Computed values

Formula, Space group, Method, Formation energy per atom [eV atom⁻¹]
Ca4 Co5 Fe3 O24 Sr4, "P1, triclinic", r²SCAN+U, -2.0
I4 In2 Sr1, "C2/m, monoclinic", r²SCAN+rVV10, -1.1